DFT results

Formula  Case  Functional  Remark  Si 2p3/2 binding energy (referenced to the vacuum level of the adsorbate-free surface, calibrated to one measured line) [eV]  Si 2p3/2 CLS relative to the substrate component [eV]
F-terminated Si(100)-(2×1) (one F per dimer atom)  surface Si atom (bonded to F and 2 Si, and to C of the adsorbate; 1.4 Å below the adsorbate-free surface's top heavy atom) beside reacted CoCp(CO)2 (inserted into a surface Si-Si bond), coverage 0.85 × 10¹⁴ cm⁻²  HSE06 ΔSCF on r2SCAN+rVV10 geometries  its lab check passed, but had no case like this; other products may be lower  106.76  1.04
dried amorphous SiO2, with strained, exposed Si and 1.4 free OH per nm²  surface Si atom (bonded to 3 O, and to O of the adsorbate; 1.0 Å below the adsorbate-free surface's top heavy atom) beside reacted acetic acid (split into C2H3O2 (on Si) and H (on O)), coverage 0.69 per nm²  HSE06 ΔSCF on r2SCAN+rVV10 geometries  its lab check passed, but had no case like this; one small patch, and a learned potential made the glass; the surface is metastable, as it has a lower form; other products may be lower  109.65  0.80